DFT results

Crystal  Symmetry  Case  Functional  Remark  Result
(100) ScF3 at the fivefold site  -  reaction ScBr* + F* + SiBr4(g) → ScBr2* + SiFBr3(g) at a top Sc atom (originally bonded to 5 F), surface unit cell of 1.62 nm²  HSE06-D3(BJ)//r²SCAN+rVV10  not checked against measurements; a state may be metastable  ΔE_uptake of the ligand -0.39 eV
reactant complex of the gas-phase ligand exchange Cu(acac)2 + BH3 → CuH(acac) + BH2OC(CH3)(CHC(CH3)(O))  -  doublet; acac: acetylacetonate  ωB97X-D3(BJ)  -  B–O distance (bond formed in the reaction) 3.07 Å; Mayer bond order of the B–O bond formed in the reaction 0.00
alpha-quartz silica  P3221  oxygen vacancy, charge -1, spin 1/2, about C1 symmetry, nucleus: O with 2 Si at 1.60 to 1.70 Å, 3.8 Å from the atom with the most spin  r²SCAN on HSE06 geometries  a lower, rearranged state exists; in a test radical the isotropic part was over 25% off the all-electron value  a_iso(¹⁷O) -69.4 MHz; electron–nuclear dipolar coupling constant T for ¹⁷O (A∥ = A_iso + 2T) -12.6 MHz
S at the Σ5 (310)[001] symmetric tilt grain boundary in fcc Ag  -  one solute atom per 1.07 nm²  RPBE  the same calculation in r2SCAN missed its lab check  min E_seg vs. substitutional solute in bulk Ag (E_seg < 0: segregation favored) -0.51 eV
single gas-phase pair of neutral Cr and Rh atoms  -  lowest-lying state found, measured from the free-atom dissociation limit  scalar-relativistic ωB97M-V  not checked against measurements  E_int at R = 0.25 Å 10992.0 eV; E_int at R = 0.3 Å 7146.6 eV; E_int at R = 0.35 Å 4787.1 eV; E_int at R = 0.4 Å 3340.0 eV; E_int at R = 0.45 Å 2394.3 eV; E_int at R = 0.5 Å 1759.5 eV
W-for-Al substitution at the Σ5 (310)[001] symmetric tilt grain boundary in RhAl of CsCl type  -  0.84 nm² per solute atom  r2SCAN meta-GGA  not checked against measurements  Rice-Wang strengthening energy per solute atom (positive = strengthening, negative = embrittling), solute in its most stable site on either fracture surface 0.04 eV; solute-induced change in work of separation, with the solute at its most stable site on either fracture surface 0.01 J/m²; surface binding energy of the solute with respect to a substitutional site in bulk RhAl, most stable site on either fracture surface, negative for binding -1.43 eV
amorphous Ga-Zn-O with Ga:Zn = 5:1  -  Ga atom (neighbours O at 1.87, 1.89, 1.92, 1.95 and 1.97 Å; nearest metal Ga at 2.82 Å; 4.1 Å from the defect) at an O vacancy (charge +1; the missing O was bonded to 3 Ga; nearest metals Ga at 2.0 Å, Ga at 2.4 Å, Ga at 2.5 Å, Ga at 3.1 Å and Zn at 3.5 Å)  HSE06 on r²SCAN geometries  not checked against measurements; a learned potential made the glass; this method's Ga and In couplings were 30 to 70% too small in two measured radicals; the isotropic part lacks core polarization; this form is never the stable one in HSE06  ⁶⁹Ga isotropic hyperfine coupling constant 38.8 MHz; principal ⁶⁹Ga hyperfine coupling constant of smallest magnitude 37.2 MHz; intermediate-magnitude principal component of the gallium-69 hyperfine interaction 38.4 MHz; ⁶⁹Ga hyperfine tensor eigenvalue of greatest magnitude 40.9 MHz
Al(C2H5)3 adsorbed on Al-terminated RuAl(100) precovered with 15.8 O per nm²  -  1.07 nm² cell  rev-vdW-DF2  the surface itself rearranges; an adsorbed state may be short-lived; it may split as it lands; may include a further rebuilding of the surface  adsorbate net charge from Bader charge analysis 0.07 e; Δφ on adsorption -0.20 eV; ω_max of the adsorbate (harmonic) 3033 cm^-1
gas-phase dissociation Hf(NMe2)3(OiPr) → Hf(NMe2)3 + OiPr  -  -  B2GP-PLYP-D3(BJ)//ωB97X-D3(BJ)  not checked against measurements  bond dissociation energy at 0 K 5.49 eV
otherwise H-covered Si(001)-2×1 with rebonded SB steps  -  reaction SiH2Cl2(g) → SiH2Cl* + Cl* (dissociative adsorption) at the two atoms of the upper terrace's last dimer (bare Si and bare Si), 4.73 nm² cell  RPBE//r²SCAN+rVV10  not checked against measurements  reactant adsorption energy (negative if bound) 0.12 eV; reaction energy from separated reactants to product -1.68 eV
amorphous In-Ga-Zn oxide (In:Ga:Zn = 3:1:1)  -  O atom (bonded to 3 In and 1 Ga; 2.49 Å from the defect) at an O vacancy (charge +2; the missing O was bonded to 3 In; nearest metals In at 2.2 Å, In at 2.2 Å, In at 2.7 Å, In at 3.4 Å and In at 3.6 Å)  r2SCAN meta-GGA  not checked against measurements; a learned potential made the glass; includes a lasting rearrangement of the glass; without the cell's charged background, about 0.2 eV higher per unit of positive charge; with the core hole its sign may differ  O 1s binding energy shift in the initial-state approximation, relative to the O mean in the pristine film 0.52 eV; initial-state ΔBE(O 1s) vs. the same atom without the defect 0.22 eV
cleavage of the Si–O bond by H3PO4 in water for the Si(OSiH3)F2-OSiH3 cluster model of SiO2  -  associative pathway, 3 additional explicit waters, etchant concentration 1 mol/L  ωB97M-V/SMD//B3LYP-D4  this method missed its lab check  Gibbs energy change ΔG for forming the prereaction complex from the separated reactants at 25 °C 25.0 kJ mol⁻¹; Gibbs free energy of the first intermediate (adduct) relative to the separated reactants at 25 °C 41.5 kJ mol⁻¹; relative free energy at 25 °C of the adduct formed as the second intermediate, with the sum of the isolated reactants set to zero 55.1 kJ mol⁻¹; Gibbs free energy of TS3 (Si-O bond cleavage) relative to the separated reactants at 25 °C 59.7 kJ mol⁻¹; relative free energy of the product complex (PC) at 25 °C, with the sum of the isolated reactants set to zero 46.8 kJ mol⁻¹